Simulation summary

ωB97M-V without VV10//ωB97X-D3(BJ) run on gaseous RuI2(CO), name: carbonyldiiodoruthenium finished: μ = 0.19 D
r2SCAN+rVV10 on rescaled PBEsol geometries run on TiN (space group Fm-3m), step along [011] on the (100) surface, unreconstructed, one layer high, from the vicinal (3 -1 1) surface with terraces 4.5 Å wide, second lowest-energy edge termination in PBEsol at midway chemical potentials, whose least coordinated atom is Ti with 3 neighbours, with 0.5 fewer N atoms per period than the crystal and its terraces would have (remark: run without spin, though a magnetic state lies lower; such dipoles came out smaller than the few measured ones) finished: dipole moment per step-edge period μ_step (positive for a work function decrease) = -0.234 D
transition-state theory on ωB97M-V//r2SCAN+rVV10 run on a-Al2O3 (7.2 OH/nm²), reaction InCp → In* + C5H5* (InCp = (cyclopentadienyl)indium), lateral cell area 1.11 nm², under 10 Pa of gas (remark: r2SCAN+rVV10 missed its lab check on sticking probabilities; a higher saddle may lie on the way; one patch of a glass that a learned potential made; other bonds change too; the adsorbed molecule has a nearly broken bond; the product can fall back, so it assumes a further step that takes 1 s; the slab has a lower form; with estimated vibrations) finished: log10 of the site-normalized net reaction rate in s⁻¹ at 150 °C, with competing channels neglected = -11.0, log10 of the site-normalized net reaction rate in s⁻¹ at 250 °C, with competing channels neglected = -11.4, log10 of the site-normalized net reaction rate in s⁻¹ at 350 °C, with competing channels neglected = -11.6, log10 of the site-normalized net reaction rate in s⁻¹ at 450 °C, with competing channels neglected = -11.7
r2SCAN+rVV10 run on clean W(110), surface W atom (bonded to 10 W, and to 2 O of the adsorbate; 0.1 Å above the adsorbate-free surface's top heavy atom) beside reacted RuO4 (split into Ru (on W) and 4 × O (on W)), surface coverage 0.88 nm⁻² (remark: other products may be lower) finished: shortest W–W bond length = 2.67 Å, W-W bond length (max) = 3.19 Å, shortest W–O bond length to the adsorbate = 2.05 Å, longest W–O bond length to the adsorbate = 2.09 Å
r2SCAN + harmonic transition-state theory run on O-vacancy defect near the interface of an amorphous ZrO2 film on amorphous Al2O3, 1.9 Å into the amorphous Al2O3 from interface 1, total charge +1, reaction: H in the O vacancy → the vacancy + H on a nearby anion (remark: one path at one site in one model; the products have a lower arrangement; only H's modes are counted; no tunnelling; not checked against measurements) finished: H/D KIE for the reverse step at 125 °C = 3.9, H/D KIE for the reverse step at 400 °C = 2.3
harmonic transition-state theory on rev-vdW-DF2 run on the reaction MoCl4* + Zn* → MoCl3* + ZnCl* on Mo(110) precovered with 14.3 Zn per nm², 1.12 nm² cell (remark: this method missed its lab check on clean surfaces' barriers; may be too fast, as any rise to the separated fragments isn't counted) finished: log₁₀(k1/s⁻¹), forward step, per site with θ = 1 for each adsorbed reactant, T = 200 °C = 7.9, log₁₀(k1/s⁻¹), forward step, per site with θ = 1 for each adsorbed reactant, T = 300 °C = 8.8, log₁₀(k1/s⁻¹), forward step, per site with θ = 1 for each adsorbed reactant, T = 400 °C = 9.5
r2SCAN+rVV10 run on Pt(MeCp)Me3 adsorbed on bare monoclinic HfO2(-111), non-dissociative adsorption, θ = 0.76 nm⁻² finished: Q_Bader(adsorbate), net = 0.04 e, vacuum level shift upon adsorption = -0.82 eV
HSE06 on r2SCAN geometries run on non-crystalline In–Ga–Zn oxide with [In]:[Ga]:[Zn] = 2:1:1, O atom (bonded to 3 In and 1 Zn; 3.88 Å from the defect) at an O vacancy (charge +2; the missing O was bonded to 2 In and 2 Zn; nearest metals Zn at 2.2 Å, Zn at 2.4 Å, In at 2.5 Å, In at 2.7 Å and Ga at 2.9 Å) (remark: such values missed their lab check; a learned potential made the glass; includes a lasting rearrangement of the glass) finished: C_Q(¹⁷O) = 1.66 MHz
ωB97X-D3(BJ) run on gaseous GaCl3(thf), name: trichloro(tetrahydrofuran)gallium finished: ZPE correction = 3.388 eV
ωB97M-V without VV10//ωB97X-D3(BJ) run on gaseous SiH2(SMe), name: dihydrido(methanethiolato)silicon (remark: not checked against measurements) finished: electronic contribution to the mean static polarizability = 10.2 Å³
PBE0-D3(BJ)//ωB97X-D3(BJ) run on gas-phase dissociative ionization e⁻ + AlCl2(OiPr) → AlCl(OiPr)⁺ (rearranged) + Cl + 2 e⁻ (remark: not checked against measurements) finished: thermochemical reaction threshold ΔE(0 K) = 11.99 eV
r²SCAN run on amorphous Ga-Zn-O with Ga:Zn = 5:1, 18 O atoms (those within 4 Å of the defect) at an O vacancy holding two H (charge 0; as two H on metals; the missing O was bonded to 2 Ga and 2 Zn; nearest metals Zn at 1.8 Å, Ga at 2.0 Å, Ga at 2.1 Å, Zn at 2.3 Å and Ga at 3.3 Å) (remark: not checked against measurements; a learned potential made the glass) finished: initial-state contribution to the mean oxygen 1s binding-energy shift from the same atoms in the absence of the defect = 0.00 eV
r2SCAN + Landauer transport run on Ru-decorated Σ5 (210)[001] symmetric tilt GB in face-centred cubic Ir, occupying Ir lattice sites, 3.03 solutes per nm² (remark: this method missed its lab check on pure metals' clean boundaries; the solute hardly binds there; the solute's site lies off the boundary plane; may not be converged) finished: solute-induced increase in specific grain boundary resistance = 0.066 fΩ m², area-specific resistance = 0.522 fΩ m², mean electron reflection probability = 51.7 %, G/A (Landauer) = 0.9902 ×10¹⁵ S/m²
ωB97M-V//ωB97X-D3(BJ) run on gaseous VH, name: vanadium monohydride finished: V 4s character of the excess-electron orbital in the relaxed anion = 59 %, H 1s character of the excess-electron orbital in the relaxed anion = 11 %, weight of the relaxed anion's excess-electron orbital outside the span of the occupied free-atom shells = 26 %, RMS radius of the excess-electron orbital in the relaxed anion = 2.8 Å
scalar-relativistic CCSD(T) run on single gas-phase pair of neutral Tc and Sb atoms, lowest-energy state found, classical scattering from the repulsive branch, as a function of c.m. collision energy (remark: not checked against measurements; less sure, as one determinant describes the pair poorly) finished: momentum-transport cross section for collisions at 100 eV = 5.42 Å²
HSE06 run on IGZO (space group P2/m), vacant indium site, Ga and Zn ordered in rows, charge -1, spin 1, on the In site with 6 O at a mean 2.19 Å, about C2h symmetry, nucleus: In with 6 O at 2.09 to 2.26 Å, 2.23 Å from the atom with the most spin, mean of 4 alike (remark: this charge is never the stable one) finished: indium-115 quadrupole coupling constant eQV_zz/h = 158 MHz, nuclear quadrupole coupling asymmetry η = 0.53, net spin within the atom's Voronoi cell = -0.005 electrons, Ns↑ − Ns↓ in the atom's PAW sphere = -0.003 electrons, spin-up minus spin-down p occupation in the atom's PAW sphere = -0.005 electrons